Simulation summary

We ran r2SCAN on Ba<sub>2</sub>Nb<sub>3</sub>O<sub>9</sub> (space group P4/mmm, #123) and found that its calculated density is 5.86 g/cm^3, its formation energy with respect to competing phases is 28 meV per atom, its cohesion energy is 6.59 eV/atom and its DOS at the Fermi level is 0.25 per eV per atom.

We ran HSE06 on YCu3Te3 (space group R-3) and found that its calculated band gap E<sub>g</sub> is 1.24 eV. Experimentally, YCu3Te3 (trigonal, P-3) has a band gap of 0.72 eV (thermal gap from conductivity).

When Ta<sub>2</sub>BO<sub>2</sub> (space group P-3m1, #164) is calculated with r2SCAN+rVV10, the net magnetization is 0.00 μB per atom.

When Pd<sub>4</sub>Pt<sub>8</sub>Te<sub>5</sub> (space group I4/mmm, #139) is calculated with r2SCAN, the volume per atom is 19.1 Å^3/atom.

When CsLaCo<sub>2</sub>O<sub>6</sub> (space group Fm-3m, #225) is calculated with r2SCAN, the volume per atom is 11.8 Å^3/atom.

When HgAuI<sub>3</sub> (space group Cc, #9) is calculated with r2SCAN+rVV10, the volume per atom is 38.0 Å^3/atom.

We ran PBE on Sr<sub>2</sub>HgSn (space group Fm-3m, #225) and found that its net magnetization is 0.00 μB per atom.

We ran r2SCAN on CuReO<sub>4</sub> (space group I-4, #82) and found that its calculated density is 3.82 g/cm^3, its formation energy with respect to competing phases is 37 meV per atom and its cohesion energy is 5.20 eV/atom. Experiment gives CuReO4 (phase not stated) a density of 5.7 g/cm³.

When Ag<sub>2</sub>NiFeF<sub>7</sub> (space group Imma, #74) is calculated with r2SCAN+U, the formation energy per atom is -2.03 eV/atom.

We ran PBE on CaSeO<sub>3</sub> (space group P2<sub>1</sub>3, #198) and found that its calculated density is 3.64 g/cm^3, its formation energy with respect to competing phases is 20 meV per atom and its cohesion energy is 4.64 eV/atom.

We ran r2SCAN on Li<sub>5</sub>MgZnN<sub>3</sub> (space group R3m, #160) and found that its net magnetization is 0.00 μB per atom.

When H<sub>3</sub>IO<sub>2</sub> (space group P1, #1) is calculated with r2SCAN+D4, the calculated band gap E<sub>g</sub> is 1.49 eV.

We ran r2SCAN with independent particles and HSE06's gap, where absorption reaches 1 per μm on Ba<sub>3</sub>SiO<sub>3</sub> (space group I-42m, #121) (gap: HSE06, wavelength: 808, thickness: 500) and found that its threshold energy hν for an absorption coefficient of 1 per micron is 1.23 eV.

When Rb<sub>2</sub>PbO<sub>3</sub> (space group Pnma, #62) is calculated with r2SCAN, the net magnetization is 0.00 μB per atom.

We ran r2SCAN+U on TiTcO<sub>4</sub> (space group C2/m, #12) and found that its volume per atom is 10.7 Å^3/atom.

We ran r2SCAN on Li<sub>3</sub>MgHg<sub>4</sub> (space group Im-3m, #229) and found that its formation energy per atom is -0.35 eV/atom.